Simulation summary

Within r2SCAN+rVV10, ZrCl4 adsorbed on a full inhibitor layer of aniline (bound by aniline → C6H6N* + ½ H2; 4.5 per nm²), less one molecule per cell, on pristine TiN(100) (1.78 nm² cell) (remark: not checked against measurements; its electronic state is in doubt) is found to have a molecular adsorption energy (negative if bound) of -1.54 eV.

Within rev-vdW-DF2//r2SCAN+rVV10, the reaction O-H* + Hf(NMe2)4 → O-Hf(NMe2)3* + HNMe2 (Hf(NMe2)4 = tetrakis(dimethylamido)hafnium) at a full inhibitor layer of butanethiol (bound by BuSH + OH* → C4H9S* + H2O; 3.8 per nm²), less one molecule per cell, on disordered RuO2 layer on Ru(0001), with 3.8 OH per nm² (a model of ruthenium's native oxide) (1.57 nm² cell) (remark: not checked against measurements; its electronic state is in doubt; one patch of a glass that a learned potential made; the reference layer relaxed to a lower form) is found to have a reaction energy (from the separated reactants to the adsorbed products) of -0.55 eV.

The reaction Mo(CO)6 → Mo(CO)5* + CO on surface-chlorinated (-111)-oriented monoclinic HfO2 carrying 2.3 terminally bound and 6.9 bridge-bonded Cl per nm² (1.31 nm² cell, gas at 10 Pa) was studied in transition-state theory on rev-vdW-DF2//r2SCAN+rVV10 (remark: this method missed its lab check on sticking probabilities; includes the strain of a crowded layer), where its log10 of the net rate per site in s⁻¹, ignoring competing reactions (150 °C) equals -12.6, its log10 of the net rate per site in s⁻¹, ignoring competing reactions (250 °C) equals -9.9, its log10 of the net rate per site in s⁻¹, ignoring competing reactions (350 °C) equals -8.1 and its log10 of the net rate per site in s⁻¹, ignoring competing reactions (450 °C) equals -6.8.

Bis(2,4-dimethylpentadienyl)ruthenium adsorbed on a full inhibitor layer of aniline (bound by aniline → C6H6N* + ½ H2; 5.4 per nm²) on bare copper(111) (1.48 nm² cell) was studied in transition-state theory on optB88-vdW//r2SCAN+rVV10 (remark: not checked against measurements; with estimated vibrations), where its log10 of the rate constant of molecular desorption in s⁻¹ (150 °C) equals 12.3.

Tetrakis(dimethylamido)hafnium adsorbed on a full inhibitor layer of pentanenitrile (bound by BuCN → C5H8N* + ½ H2; 2.7 per nm²), less one molecule per cell, on bare tungsten(110) (1.48 nm² cell) was studied in r2SCAN+rVV10, where its shortest distance from the molecule's H to the surface's W equals 2.45 Å, its height of the precursor's Hf above the undisturbed layer's top heavy atom equals 2.5 Å and its net Bader charge of the adsorbed molecule equals -0.03 e.

HfCl4 adsorbed on a full inhibitor layer of butyltrihydroxysilane (bound by Si(nBu)(OH)3 → SiC4H11O3* + ½ H2; 5.1 per nm²) on bare ruthenium(0001) (1.57 nm² cell) was studied in r2SCAN+rVV10 (remark: not checked against measurements), where its molecular adsorption energy (negative if bound) equals -0.37 eV.

MoCl5 adsorbed on a full inhibitor layer of pinacolborane (bound by HBpin + H* → BC6H12O2* + H2; 2.7 per nm²), less one molecule per cell, on a-Al2O3 (7.2 OH/nm²) (1.11 nm² cell) was studied in transition-state theory on HSE06-D3(BJ)//r2SCAN+rVV10 (remark: not checked against measurements; one patch of a glass that a learned potential made; the slab has a lower form; with estimated vibrations), where its Arrhenius activation energy of molecular desorption (400 °C) equals 1.42 eV, its log10 of the rate constant of molecular desorption in s⁻¹ (250 °C) equals 5.3, its log10 of the rate constant of molecular desorption in s⁻¹ (400 °C) equals 8.4 and its log10 of the rate constant of molecular desorption in s⁻¹ (550 °C) equals 10.3.

The reaction O-[C3H9Si]* + Ta(NtBu)(NMe2)3 → O-Ta(NtBu)(NMe2)2* + [C3H9Si]NMe2 (Ta(NtBu)(NMe2)3 = (tert-butylimido)tris(dimethylamido)tantalum) at a full inhibitor layer of (dimethylamino)trimethylsilane (bound by SiMe3(NMe2) + H* → SiC3H9* + C2H7N; 2.8 per nm²) on amorphous SiO2 with 4.1 OH per nm² (1.45 nm² cell, gas at 10 Pa) was studied in transition-state theory on optB88-vdW//r2SCAN+rVV10 (remark: not checked against measurements; from a constrained structure, not a true saddle; one patch of a glass that a learned potential made; the slab has a lower form; with estimated vibrations), where its log10 of the net rate per site in s⁻¹, ignoring competing reactions (150 °C) equals -25.2, its log10 of the net rate per site in s⁻¹, ignoring competing reactions (250 °C) equals -21.2 and its log10 of the net rate per site in s⁻¹, ignoring competing reactions (350 °C) equals -18.4.

Within optB88-vdW//r2SCAN+rVV10, the reaction [C4H9O3P]H* + Ru(EtCp)2 → [C4H9O3P]Ru(EtCp)* + EtCpH (Ru(EtCp)2 = bis(ethylcyclopentadienyl)ruthenium) at a full inhibitor layer of butylphosphonic acid (bound by BuPO3H2 → PC4H10O3* + ½ H2; 5.4 per nm²), less one molecule per cell, on bare cobalt(0001) (1.47 nm² cell) (remark: not checked against measurements; from a constrained structure, not a true saddle) is found to have a transition-state energy (relative to the separated reactants) of 3.34 eV and an activation barrier (from the adsorbed state) of 4.32 eV.

Within ωB97M-V//r2SCAN+rVV10, the reaction Ru(dmbd)(CO)3 → Ru(dmbd)(CO)2* + CO (Ru(dmbd)(CO)3 = tricarbonyl(2,3-dimethylbutadiene)ruthenium) on Si(100)-(2×1), with one OH and one H on each dimer, and every OH on the same side of the row (1.18 nm² cell) (remark: r2SCAN+rVV10 missed its lab check on barriers) is found to have an activation barrier (from the adsorbed state) of 1.64 eV and a transition-state energy (relative to the separated reactants) of 0.91 eV.

The reaction Ru(EtCp)* + H2 → RuH* + EtCpH on β-Si3N4(0001) with 6.0 OH and 6.0 NH per nm², carrying the product of O-H* + Ru(EtCp)(dmpd) → O-Ru(EtCp)* + Hdmpd (1.50 nm² cell, gas at 10 Pa) was studied in transition-state theory on rev-vdW-DF2//r2SCAN+rVV10 (remark: not checked against measurements; a lower path may exist; includes a rearrangement of the surface; the reference surface relaxed to a lower form; the slab has a lower form; with estimated vibrations), where its log10 of the rate constant of the reaction from the adsorbed state in s⁻¹ (250 °C) equals -1.4.

Within transition-state theory on ωB97M-V//r2SCAN+rVV10, the reaction O-H* + MoO2Cl2 → O-MoO2Cl* + HCl at a full inhibitor layer of acetic acid (bound by AcOH + OH* → C2H3O2* + H2O; 4.1 per nm²), less one molecule per cell, on amorphous MoO3 with an OH density of 4.1 nm⁻², as a model of native Mo oxide (1.46 nm² cell, gas at 10 Pa) (remark: not checked against measurements; a structure isn't fully relaxed; from a constrained structure, not a true saddle; one patch of a glass that a learned potential made; the reference layer relaxed to a lower form; with estimated vibrations) is found to have a log10 of the net rate per site in s⁻¹, ignoring competing reactions (250 °C) of 1.0, a log10 of the net rate per site in s⁻¹, ignoring competing reactions (400 °C) of 0.5 and a log10 of the net rate per site in s⁻¹, ignoring competing reactions (550 °C) of 0.3.

The reaction MoF6 → MoF6* (between the inhibitors) at a full inhibitor layer of trimethoxy(propyl)silane (bound by Si(nPr)(OMe)3 → SiC5H13O2* + CH2O* + ½ H2; 2.0 per nm²) on bare molybdenum(110) (1.54 nm² cell) was studied in optB88-vdW//r2SCAN+rVV10 (remark: not checked against measurements; the top may be a constrained point on the way into the layer), where its transition-state energy (relative to the separated reactants) equals -1.73 eV.